We ran transition-state theory on optB88-vdW//r2SCAN+rVV10 (no better than guessing on published processes) on the initial uptake of HfCl4 after the inhibitor butylphosphonic acid (100 Pa; a full layer wherever it stays) on bare Cu(111) versus amorphous SiO2 with 4.1 OH per nm² (precursor at 10 Pa) (remark: r2SCAN+rVV10 missed its lab check on sticking probabilities; first steps on ideal surfaces, not a film's selectivity; one patch of a glass that a learned potential made; the limits are for a further step that takes 1 s or no time; the slab has a lower form; this approach missed its lab check on selectivity; uptake on Cu(111) is rough; uptake on SiO2 may be too high) and found that its lower bound on the uptake rate on Cu(111) relative to that on SiO₂ at 150 °C, as log10 is -17.3, its lower bound on the uptake rate on Cu(111) relative to that on SiO₂ at 250 °C, as log10 is -17.3, its lower bound on the uptake rate on Cu(111) relative to that on SiO₂ at 350 °C, as log10 is -17.2, its upper limit of log10 of the uptake rate on Cu(111) over that on SiO₂ at 150 °C is -11.5, its upper limit of log10 of the uptake rate on Cu(111) over that on SiO₂ at 250 °C is -10.0 and its upper limit of log10 of the uptake rate on Cu(111) over that on SiO₂ at 350 °C is -9.0.